Calculated properties

At the PBE0-D3(BJ)//ωB97X-D3(BJ) level, the gas-phase oxidative addition Ir(EtCp) + NH3 → IrH(EtCp)(NH2) (remark: the same calculation in ωB97M-V missed its lab check on activation energies; strong spin-orbit coupling is left out) shows a Δ‡H at 298 K (triplet PES, referenced to separated reactants) of -79.0 kJ mol⁻¹.
According to ωB97M(2)//PBE0-D3(BJ), the gas-phase reaction Al(CH3)ClI → AlI + CH3Cl (remark: the same calculation in ωB97M-V missed its lab check on main-group barriers; the program warned about an electronic state) has an activation enthalpy ΔH‡ at 298 K, one step of 430.1 kJ mol⁻¹.
According to PW6B95-D3(BJ)//ωB97X-D3(BJ), RhCl(CO)₂ + SiH₂I₂ → RhI(CO)₂ + SiH₂ClI (gas-phase ligand exchange) (remark: not checked against measurements; the saddle lies below the separated products) has a ΔH‡ (298 K, singlet path, vs. separated reactants) of -66.6 kJ mol⁻¹.
According to ωB97M(2)//PBE0-D3(BJ), the gas-phase reaction ZnMe(O2CH) → ZnHMe + CO2 (remark: not checked against measurements) has a ΔH‡_298K for a single step of 145.4 kJ mol⁻¹.
According to r²SCAN-D4//ωB97X-D3(BJ), the gas-phase reaction CH3CH2OH + Si(NH2)4 → NH3 + Si(NH2)3(OCH2CH3) (second reactant: a molecular model of an amino group; surface modeled: silicon nitride) (remark: not checked against measurements) has a ΔH‡ (298 K, singlet path, vs. separated reactants) of 51.3 kJ mol⁻¹.
At the r²SCAN+rVV10//PBE0-D3(BJ) level, the gas-phase reaction Nb(N(CH3)2)5 → Nb(CH3NCH2)(N(CH3)2)3 + HN(CH3)2 (remark: the same calculation in ωB97M-V missed its lab check on main-group barriers) shows an activation enthalpy ΔH‡ at 298 K, one step of 120.5 kJ mol⁻¹.
At the CCSD(T)//PBE0-D3(BJ) level, the gas-phase reaction TiCp2Cl2 + H2 → TiCpHCl2 + CpH (remark: not checked against measurements) shows a single-step enthalpy of the transition state relative to separated reactants at 298 K of 198.0 kJ mol⁻¹.
According to PW6B95-D3(BJ)//ωB97X-D3(BJ), the gas-phase reaction Ru(chd)(CO)2 + cyclo[NHSiH2NHSiH2] → RuH(cyclo[NSiH2NHSiH2])(chd)(CO)2 (second reactant: a molecular model of a silazane ring of two Si; surface modeled: silicon nitride; chd: 1,3-cyclohexadiene) (remark: not checked against measurements; a structure keeps a stray imaginary mode) has a ΔH‡ (298 K, singlet path, vs. separated reactants) of 75.2 kJ mol⁻¹.
According to ωB97M-V//PBE0-D3(BJ), the gas-phase reaction Zn(C2H5)Br → ZnHBr + C2H4 (remark: this method missed its lab check on main-group barriers) has an activation enthalpy ΔH‡ at 298 K, one step of 212.9 kJ mol⁻¹.
At the RPBE//PBE0-D3(BJ) level, the gas-phase reaction AlH2(iPr-amd) → AlH(CH3CH(CH3)NC(CH2)NCH(CH3)CH3) + H2 (iPr-amd: N,N'-diisopropylacetamidinate) (remark: the same calculation in ωB97M-V missed its lab check on main-group barriers) shows an activation enthalpy ΔH‡ at 298 K, one step of 201.6 kJ mol⁻¹.
At the CCSD(T)//PBE0-D3(BJ) level, the gas-phase reaction YCp3 + HF → YCp2F + CpH (remark: not checked against measurements; the reactants first form a complex; the barrier from the reactants' complex may be much higher) shows a single-step enthalpy of the transition state relative to separated reactants at 298 K of -18.1 kJ mol⁻¹.
At the ωB97M-V//ωB97X-D3(BJ) level, NbF₅ + SiH(CH₃)₃ → NbHF₄ + SiF(CH₃)₃ (gas-phase ligand exchange) (remark: not checked against measurements) shows a ΔH‡ (298 K, singlet path, vs. separated reactants) of 47.1 kJ mol⁻¹.
According to ωB97M(2)//PBE0-D3(BJ), the gas-phase reaction InEt3 + H2S → InEt2(SH) + C2H6 (remark: not checked against measurements; the barrier from the reactants' complex may be much higher) has a single-step enthalpy of the transition state relative to separated reactants at 298 K of 31.3 kJ mol⁻¹.
According to r²SCAN-D4//PBE0-D3(BJ), the gas-phase reaction BiH2(NHMe) → BiH + MeNH2 (remark: not checked against measurements; the products need a change of spin) has a ΔH‡_298K for a single step of 135.7 kJ mol⁻¹.
According to CCSD(T)//PBE0-D3(BJ), the gas-phase reaction Ge(NHMe)4 → GeH(NHMe)3 + HN=CH2 (remark: not checked against measurements) has a ΔH‡_298K for a single step of 311.9 kJ mol⁻¹.
At the CCSD(T)//PBE0-D3(BJ) level, the gas-phase reaction Rh(C5Me5)(chd) + H2 → RhH(chd) + C5Me5H (chd: 1,3-cyclohexadiene) (remark: not checked against measurements; the saddle lies below the separated products; oxidative addition wasn't searched) shows a single-step enthalpy of the transition state relative to separated reactants at 298 K of 190.1 kJ mol⁻¹.
At the CCSD(T)//ωB97X-D3(BJ) level, the reaction of SiHCl₃ with (CH₃)₂NNH₂ to form SiCl₃NHN(CH₃)₂ and H₂ in the gas phase (remark: the same calculation in ωB97M-V missed its lab check on activation energies) shows a ΔH‡ (298 K, singlet path, vs. separated reactants) of 154.2 kJ mol⁻¹.
According to PW6B95-D3(BJ)//ωB97X-D3(BJ), the reaction of PtCl₂(CO)₂ with HI to form PtClI(CO)₂ and HCl in the gas phase (remark: the same calculation in ωB97M-V missed its lab check on activation energies) has a ΔH‡ (298 K, singlet path, vs. separated reactants) of 48.8 kJ mol⁻¹.
According to rev-vdW-DF2//PBE0-D3(BJ), the gas-phase reaction Al(CH3CH(CH2)CH3)2(N(CH3)2) → AlH(CH3CH(CH2)CH3)(N(CH3)2) + CH3C(CH2)CH3 (remark: the same calculation in ωB97M-V missed its lab check on main-group barriers) has an activation enthalpy ΔH‡ at 298 K, one step of 111.7 kJ mol⁻¹.
At the r²SCAN-D4//PBE0-D3(BJ) level, the gas-phase reaction Al(C2H5)2F → AlH(C2H5)F + C2H4 (remark: the same calculation in ωB97M-V missed its lab check on main-group barriers; the saddle lies below the separated products) shows an activation enthalpy ΔH‡ at 298 K, one step of 123.3 kJ mol⁻¹.
At the r²SCAN-D4//PBE0-D3(BJ) level, the gas-phase reaction HCHO → CO + H2 (remark: the same calculation in ωB97M-V missed its lab check on main-group barriers) shows an activation enthalpy ΔH‡ at 298 K, one step of 322.7 kJ mol⁻¹.
According to ωB97M(2)//PBE0-D3(BJ), the gas-phase reaction TeH(NEtMe) → TeH(NHMe) + C2H4 (remark: not checked against measurements) has a ΔH‡_298K for a single step of 271.3 kJ mol⁻¹.
At the ωB97M(2)//PBE0-D3(BJ) level, the gas-phase reaction SiH3(NsBu2) + HF → SiH3F + HNsBu2 (remark: not checked against measurements; the barrier from the reactants' complex may be much higher) shows a single-step enthalpy of the transition state relative to separated reactants at 298 K of 6.5 kJ mol⁻¹.
According to PBE0-D3(BJ), the gas-phase reaction SiMe3(OMe) + HF → SiMe3F + MeOH (remark: not checked against measurements; the barrier from the reactants' complex may be much higher) has a single-step enthalpy of the transition state relative to separated reactants at 298 K of 67.5 kJ mol⁻¹ and an entropy of activation at 298 K and 1 bar (elementary step, from separated reactants) of -151 J/(mol K).
According to r²SCAN-D4//ωB97X-D3(BJ), the gas-phase reaction WF6 + Si(OOH)(OSiH3)3 → W(OOSi(OSiH3)3)F5 + HF (second reactant: a molecular model of a hydroperoxide; surface modeled: silica) (remark: not checked against measurements) has a ΔH‡ (298 K, singlet path, vs. separated reactants) of 56.5 kJ mol⁻¹.
According to ωB97M-V//ωB97X-D3(BJ), the gas-phase oxidative addition Ir(acac)(CO) + CH3CH2I → Ir(C2H5)(acac)I(CO) (acac: acetylacetonate) (remark: this method missed its lab check on activation energies; backside and radical paths weren't searched) has a ΔH‡ (298 K, singlet path, vs. separated reactants) of -51.0 kJ mol⁻¹.
At the ωB97M-V//PBE0-D3(BJ) level, the gas-phase reaction Ag(OMe) → AgH + HCHO (remark: not checked against measurements) shows a ΔH‡_298K for a single step of 107.3 kJ mol⁻¹, a Gibbs free energy of activation at 298 K and 1 bar (one step) of 107 kJ mol⁻¹, a Gibbs free energy of activation at 500 K and 1 bar (one step) of 107 kJ mol⁻¹ and a Gibbs free energy of activation at 700 K and 1 bar (one step) of 107 kJ mol⁻¹.
According to PBE0-D3(BJ), the gas-phase reaction InEt2(hmds) + H2O → InEt(hmds)(OH) + C2H6 (hmds: bis(trimethylsilyl)amido) (remark: not checked against measurements; the barrier from the reactants' complex may be much higher) has a single-step enthalpy of the transition state relative to separated reactants at 298 K of 47.0 kJ mol⁻¹ and an entropy of activation at 298 K and 1 bar (elementary step, from separated reactants) of -162 J/(mol K).
At the CCSD(T)//ωB97X-D3(BJ) level, the gas-phase protolysis BCl3 + HN(CH3)2 → BCl2N(CH3)2 + HCl (remark: the same calculation in ωB97M-V missed its lab check on activation energies) shows a ΔH‡ (298 K, singlet path, vs. separated reactants) of -8.8 kJ mol⁻¹.
According to ωB97M-V//PBE0-D3(BJ), the gas-phase reaction SiH3Br → SiHBr + H2 (remark: this method missed its lab check on main-group barriers) has an activation enthalpy ΔH‡ at 298 K, one step of 255.4 kJ mol⁻¹.
According to r²SCAN-D4//ωB97X-D3(BJ), the gas-phase reaction SiCl3(CH2CH2CH3) + B(OH)(OSiH3)2 → SiCl2(CH2CH2CH3)(OB(OSiH3)2) + HCl (second reactant: a molecular model of boron's hydroxyl; surface modeled: silica) (remark: not checked against measurements; part of the path wasn't followed, so the barrier may be higher) has a ΔH‡ (298 K, singlet path, vs. separated reactants) of 88.9 kJ mol⁻¹.
According to ωB97M(2)//PBE0-D3(BJ), the gas-phase reaction TiCp(OMe)3 + NH3 → TiCp(NH2)(OMe)2 + MeOH (remark: not checked against measurements; the barrier from the reactants' complex may be much higher) has a single-step enthalpy of the transition state relative to separated reactants at 298 K of 65.6 kJ mol⁻¹.